Calculated properties

Task: estimate the r²SCAN result for the (3-1-27) surface of rhombohedral Rb4Sc14Se14S7 (No. 146).
Answer: E_surf 0.42 J/m2